Crystal	System	Functional	Remark	Arrhenius activation energy of molecular desorption (250 °C) [eV]	Log10 of the rate constant of molecular desorption in s⁻¹ (150 °C)	Log10 of the rate constant of molecular desorption in s⁻¹ (250 °C)
methylated amorphous SiO2 with 2.8 × 10¹⁴ Si-CH3/cm² and 1.4 × 10¹⁴ OH/cm² (SiOCH model)	Ge2H6 adsorbed, 1.45 nm² of surface per supercell	transition-state theory on rev-vdW-DF2//r2SCAN+rVV10	not checked against measurements; one patch of a glass that a learned potential made; the slab may have a lower form	0.31	12.0	12.8